DFT results

CaPdNiP₂ in I4̄m2, uniaxial [001] strain of +2.4% / hybrid DFT (HSE06) / calculated band gap 0.00 eV
Cs₂RbRhCl₆ in Fm3̄m / TASK / effective mass of electrons 1.30 m₀
Rb₂ZrClI₂Br₃ in Fmm2 / DFT (r2SCAN) / hole effective mass (harmonic mean over directions) 0.944 m₀ / highest zone-center phonon frequency of the computed cell 306.3 cm⁻¹
MgLa4Ga in P4/mmm / hybrid DFT (HSE06) / calculated band gap 0.00 eV